DFT results

Rb3CdH5 (space group I4/mcm), +0.8% biaxial strain in the (001) plane
functional: DFT-r2SCAN
minimum optical phonon frequency ω_min at the Γ point (imaginary modes negative): 34.82 cm-1
average ε_∞: 2.891
directionally averaged long-wavelength refractive index: 1.700
birefringence Δn (n_e − n_o): 0.023

Ga4SbP3 (space group P-43m)
functional: DFT-HSE06
calculated bandgap energy: 1.09 eV

C2 Sc1 Ta1 (space group R-3m, #166)
functional: DFT (LDA)
cell volume per atom: 11.3 Å^3/atom

rock-salt InSe (space group Fm-3m)
functional: DFT (LDA)
D(E) averaged from about 0.2 eV below to about 0.2 eV above E_F: 0.469 states/eV per atom
mean Fermi velocity ⟨v_F⟩: 8.984 10⁵ m/s

SrCa4O5 (space group C2/m), -1.6% biaxial strain in the (001) plane
functional: DFT-PBEsol
cell volume per atom: 13.9 Å^3/atom

Bi1 S2 Sc3 Te4 (space group R3m, #160)
functional: HSE06+D3(BJ)
calculated bandgap energy: 1.08 eV

B2 Co2 Hf1 (space group I4/mmm, #139)
functional: DFT-r2SCAN
cell volume per atom: 10.0 Å^3/atom

Mg3 O8 Si2 Zn1 (space group R-3m, #166)
functional: PET-OMAD-S (machine-learned potential)
remark: without LO-TO splitting
highest phonon wavenumber at q = 0 (without LO–TO splitting): 801 cm-1

CdHg3STe3 (space group Amm2), +1.6% biaxial strain in the (001) plane, other dimensions held
functional: HISS
calculated bandgap energy: 0.43 eV

Hf2 N2 Se1 (space group P63/mmc, #194), +1.5% biaxial strain in the (0001) plane, other dimensions held
functional: DFT-HSE06
calculated minimum direct energy gap: 2.722 eV
strain-induced change in total energy: 8.676 meV/atom
average in-plane stress (tensile positive): 5.988 GPa

Ba1 Ga1 In1 Mg2 (space group I4mm, #107)
functional: DFT-PBEsol
cell volume per atom: 27.0 Å^3/atom

Bi2Br4ICl (space group Cm)
functional: HSE06+D3
density: 4.897 g/cm^3
average nearest-neighbor distance: 2.837 angstrom
length of lattice vector a: 7.256 angstrom
b lattice parameter: 12.61 angstrom
lattice constant c: 7.122 angstrom
lattice angle β of the conventional cell: 110.5 deg

Ge2 Hf1 W2 Zr1 (space group I4mm, #107)
functional: PET-OMAD-S (machine-learned potential)
stiffness matrix element C44: 63.74 GPa
Hill-averaged Poisson ratio: 0.361

As1 Ga1 Na1 (space group C2/m, #12), -1% biaxial strain in the (001) plane
functional: BEEF-vdW
remark: without LO-TO splitting
highest phonon wavenumber at q = 0 (without LO–TO splitting): 249 cm-1

V2AlC MAX phase (space group P63/mmc), +1.5% uniaxial strain along [1-100]
functional: PET-MAD-S 1.6 (machine-learned potential)
remark: without LO-TO splitting
highest phonon wavenumber at q = 0 (without LO–TO splitting): 697 cm-1

Al2 Cu1 Li1 Te4 (space group I-4, #82)
functional: GW (G0W0 from r2SCAN)
calculated minimum direct energy gap: 2.601 eV

Cr2 V3 (space group Fmmm, #69)
functional: vdW-DF-cx
calculated bandgap energy: 0.00 eV

Se3 Sn1 Te1 Zr1 (space group P3m1, #156), on the lattice of ZrPtSe3Te
functional: DFT-HSE06
calculated bandgap energy: 0.00 eV

Br1 Cs1 (space group P63/mmc, #194)
functional: DFT-PBEsol
average ε_∞: 2.671
directionally averaged long-wavelength refractive index: 1.634
birefringence Δn (n_e − n_o): 0.027
measured: Br1 Cs1 (Pm-3m): electronic permittivity = 2.78 (square of refractive index), refractive index = 1.6984

Br6 Ca2 Pb1 (space group C2/m, #12)
functional: TASK
remark: doubtful
average electron effective mass: 1.14 m_0

B2NP (space group Pmn21)
functional: DFT-r2SCAN
E_form: -0.39 eV atom⁻¹

Al1 Ca1 Sr1 (space group P4/nmm, #129)
functional: HSEsol
calculated bandgap energy: 0.00 eV

Ag1 Au1 Ba1 Mg2 (space group I4mm, #107)
functional: SOGGA
cell volume per atom: 24.7 Å^3/atom

Ge1 K1 P1 (space group R3m, #160)
functional: SG4
E_form: -0.27 eV atom⁻¹